{"formula": "AsSr", "sg": "#187", "case": "neutral interstitial He atom (Heᵢ), As-rich case, periodic cell with 32 atoms", "xc": "HSE06", "remark": "doubtful: it includes the strain energy of another functional's geometry", "energy of formation [eV]": 0.40}
{"formula": "ordered Sn₀.₃₁₂₅Ge₀.₁₂₅Si₀.₅₆₂₅", "sg": "#1", "case": "As-for-Ge substitution (As_{Ge}) (next to 1 Ge, 1 Si and 2 Sn), 1/4 substitution", "xc": "vdW-DF3-opt1", "computed gap between the highest occupied and lowest unoccupied levels [eV]": 0.000}
{"formula": "ordered W₀.₇₅Mo₀.₂₅Si₂", "sg": "#65", "xc": "PET-OMat-S (machine-learned potential)", "bulk elastic modulus [GPa]": 212}
{"formula": "CuDySi", "sg": "#194", "case": "(112̄0) surface plane, slab thickness = 6.1 Å", "xc": "PBEsol", "magnetization M [μ_B/atom]": 1.60}